DFT results

* monoclinic Ni3VTe8 (space group C2/m, no. 12), 2D slab, 2L: r2SCAN+rVV10 density of states within about 0.2 eV of the Fermi energy 0.446 states/eV per atom, spin polarisation of the electronic states near the Fermi level 20.56 %, largest atomic spin magnetic moment 1.847 μ_B
* rhombohedral Ti7CN6 (space group R-3m, no. 166), O_{N} (site 2 of 3), 16.7% O doping: optB86b-vdW density of states within about 0.4 eV of the Fermi energy 0.419 states/eV per atom